DFT results

With PBEsol on HSE06 geometries, we obtain for Mg on Ga's site next to Mn on Ga's site in wurtzite GaN (P63mc) (charge -1, spin 2, about Cs symmetry, nucleus: Ga with 4 N at 1.93 to 1.95 Å, 3.18 Å from the atom with the most spin, mean of 2 alike) (remark: the isotropic part lacks core polarization) a Fermi contact term for ⁶⁹Ga of 19.0 MHz and a ⁶⁹Ga anisotropic hyperfine parameter b (A∥ = a + 2b) of 0.93 MHz.